Simulation summary

compound & space group & theory & result \\
\hline
UPt4B & P6/mmm & DFT-PBEsol & net magnetization 0.35 μB/atom \\
Fe₅Ni₆Si & C2/m & HSE12s & calculated band-gap energy 0.00 eV \\